Calculated properties

Calculations on C2H2N6O4 (space group P21/c) with r2SCAN+D3(BJ) yield a lowest optical phonon at the zone centre (negative if imaginary) of 38.87 cm⁻¹.